At the r2SCAN level, TiPtS3O (space group Cm) (remark: doubtful: the cell and its end members may not have kept one structure) shows a ΔH_mix relative to TiPtO4 (I41md) and TiPtS4 (I41md) of 63.48 meV atom⁻¹.